Computed values

| Crystal | Space group | Functional | Remark | ΔH_f [eV/atom] | measured |
|---|---|---|---|---|---|
| TaNbWMo3 | Pm | SG4 | - | -0.13 | - |
| NbW2Pd3 | P4/mmm | r2SCAN+SOC | - | 0.01 | - |
| HgBiOS | C2 | DFT (PBEsol) | - | -0.68 | - |
| Al2CaSi2O8 | P-3 | WC | doubtful: it includes the strain energy of another functional's geometry | -2.99 | Al2CaSi2O8 (anorthite, P-1): formation enthalpy -1009.3 kcal/mol (298 K) |
| Ba2ICl3 | Cm | r2SCAN+rVV10 | - | -2.79 | - |
| MgHgS2 | I-42d | HSE06 hybrid DFT | - | -0.88 | - |
| MoMgSe4 | P2/c | DFT (PBEsol) | - | -0.44 | - |
| PbCd2STe2 | P3m1 | DFT (PBEsol) | - | -0.32 | - |